{"compound": "one Sr atom on free-standing single-layer h-BN from which one hexagonal ring of six atoms is removed", "method": "RPBE on r²SCAN+rVV10 geometries", "remark": "the same calculation in r2SCAN+rVV10 missed its lab check", "binding energy (at its deepest site, against the free atom, positive if bound) [eV]": 5.26, "energy relative to an adatom on the pristine sheet (at its deepest site) [eV]": -5.39}
{"compound": "single Mn adatom on a free-standing pristine 1H-WS2 monolayer", "method": "rev-vdW-DF2 on r²SCAN+rVV10 geometries", "remark": "the same calculation in r2SCAN+rVV10 missed its lab check", "binding energy (at its deepest site, against the free atom, positive if bound) [eV]": 0.44, "energy relative to the free atom (at the transition state for passing through) [eV]": 1.49}
{"compound": "one gold atom on an unsupported InSe monolayer with one selenium vacancy on the upper side", "method": "r²SCAN+rVV10", "remark": "this method missed its lab check", "binding energy (at its deepest site, against the free atom, positive if bound) [eV]": 3.26, "energy relative to the free atom (at the transition state for passing through) [eV]": -1.01, "energy relative to bulk Au (at its deepest site) [eV]": 0.55, "energy relative to bulk Au (at the transition state for passing through) [eV]": 2.80, "energy relative to an adatom on the pristine sheet (at its deepest site) [eV]": -2.22, "energy relative to an adatom on the pristine sheet (at the transition state for passing through) [eV]": 0.03}
{"compound": "one Ga atom on free-standing pristine monolayer 1H-MoSe2", "method": "r²SCAN+rVV10", "remark": "this method missed its lab check", "binding energy (at its deepest site, against the free atom, positive if bound) [eV]": 1.25, "energy relative to the free atom (at the transition state for passing through) [eV]": 1.91, "energy relative to bulk Ga (at its deepest site) [eV]": 1.79, "energy relative to bulk Ga (at the transition state for passing through) [eV]": 4.94}